First-principles data

According to r²SCAN, KGeH2F8 (P-1) has a distance to the valence top of the other spin of 0.03 eV. At the r2SCAN+U level, YTiO3 (Cc) shows an energy of formation of -3.6 eV per atom.